(100) CaBiS$_{2}$Cl surface (C2/m), film 6.6 angstroms in thickness | WC | ionisation energy 5.25 eV
BaIr$_{2}$GaSn (P4/nmm) | MACE-MPA-0 (machine-learned potential) (remark: without LO-TO splitting) | maximum zone-center phonon frequency (no LO-TO splitting) 177 1/cm
(010) GeSiO$_{4}$ surface (Cmmm), film 15.3 angstroms in thickness | PBEsol | EA 5.43 eV
NaSi3Ge3 (Cmc21) | HSE06 | calculated band gap 0.00 eV
TaS$_{2}$H (R3m), two-dimensional (2D) nanosheet, 1L | rev-vdW-DF2 | calculated smallest valence-to-conduction band gap at the same k-point 2.912 eV
NbCoNi$_{3}$Ag (R3m) | PET-OMat-S (machine-learned potential) | Voigt–Reuss–Hill shear modulus 86.35 GPa | Hill-averaged Young's modulus 222.8 GPa | highest Gamma-point phonon wavenumber of the calculated cell 382.3 1/cm | energy relative to the composition-weighted average of NbCo$_{4}$Ag and NbNi$_{4}$Ag in their F$\bar{4}$3m forms 19.76 meV atom⁻¹ | ν (Hill average) 0.290 | longitudinal sound speed in the polycrystalline material 5.557 km s⁻¹
PtTeCl$_{2}$ (P$\bar{1}$), two-dimensional (2D) nanosheet, 2 ML | r2SCAN | ionisation energy 7.07 eV
Sr2Au2Al (Fdd2) | r2SCAN | density of states N(E) averaged over approximately E$_{F}$ ± 0.2 eV 0.609 states/eV per atom
ZrPtPd$_{2}$ (P4/mmm), Na-on-Zr substitution, substitution level 1/8 | r2SCAN | lattice constant a 3.987 Å | unit-cell parameter c 4.028 Å | doped-site bond distance d$_{avg}$, averaged over the 12 nearest neighbours 2.856 Å | relative change in mean atomic volume -0.371 %
Mg3Pt2PdGa3 (P-62m), (10-10) surface, 18.1 Å film | r2SCAN+D3(BJ)-ATM | workfunction 3.91 eV
(100) Ni$_{3}$Fe surface (P4/nmm), film 3.7 angstroms in thickness | PET-OMat-S (machine-learned potential) | surface energy γ 2.42 J/m^2
Nb$_{6}$Zr$_{2}$VCr$_{3}$ (Cmmm) | HSE06 | formation energy from the elements 0.36 eV per atom
(100) Ir$_{3}$Pt surface (I4/mmm), film 7.7 angstroms in thickness | r2SCAN+SOC (remark: doubtful: it includes the strain energy of another functional's geometry) | surface energy γ 2.77 J/m^2
TiCo$_{6}$Al$_{5}$ (Cmmm), neutral antisite Al on the Co sublattice (next to 7 Al and 1 Ti), 36-atom supercell | HSE06 (remark: doubtful: the cells may be in different spin or electronic states, so their differences needn't come from the stated change) | density of states N(E) averaged over approximately E$_{F}$ ± 0.4 eV 0.260 states/eV per atom
Al2TeSe (P3m1), Cd substituting for Al (site 2 of 4), 1 in 16 | rev-vdW-DF2 (remark: doubtful) | substitutional energy 0.80 eV
Ba3MgAg2 (P4/mmm), Cu substituting for Ag, 1 in 8 | r2SCAN | substitutional energy 0.71 eV
C15 TiCr$_{2}$, Hf-on-Ti substitution, substitution level 1/8 | r2SCAN | substitutional energy 0.15 eV
HfCl$_{2}$Br$_{2}$ (P2/c), Te-on-Br substitution, substitution level 1/12 | HSE06+D3(BJ) | calculated largest eigenvalue gap in the neighborhood of the Fermi level 1.413 eV | calculated ε(lowest unoccupied) − ε(highest occupied) 1.384 eV | total spin magnetic moment of the cell 1 Bohr magnetons | maximum site-projected spin moment 0.601 Bohr magnetons
Sr$_{2}$Ca$_{4}$La (P3m1) | MGGAC | density of states N(E) averaged over approximately E$_{F}$ ± 0.4 eV 1.148 states/eV per atom
Zn$_{4}$SeTe$_{2}$S (P1) | Stillinger-Weber (force field) | average volume per atom 24.9 Å³/atom
(001) YAl surface (Cmcm), film 4.4 angstroms in thickness | HSE12+SOC | density of states N(E) averaged over approximately E$_{F}$ ± 0.2 eV 0.951 states/eV per atom
BaPd$_{2}$Ag$_{4}$ (I4/mmm), neutral Ba monovacancy, supercell size: 28 atoms, reference: pure elements | r2SCAN | ΔE$_{f}$ 2.39 eV
Mo$_{2}$Mn$_{3}$Co (R$\bar{3}$m) | HSE06 | K$_{0}$ 314 GPa
Ca$_{4}$TiN$_{4}$ (P$\bar{1}$), Bi-on-Ti substitution, substitution level 1/4 | PBEsol | substitutional energy 6.31 eV